Crystal; Symmetry; Theory; Size of the spin moment per uranium atom with spin-orbit interaction included [μ_B]
UPb2Na3S6; C2/m; r²SCAN; 1.10